[HSE06 on r2SCAN geometries] low-density amorphous InGaZnO4 (5.24 g/cm³), O atom (bonded to 2 In and 1 Ga at 1.85 to 2.06 Å), defect-free, quenched sample 2 (remark: such values missed their lab check; a learned potential made the glass): ¹⁷O quadrupolar coupling constant C_Q = 5.38 MHz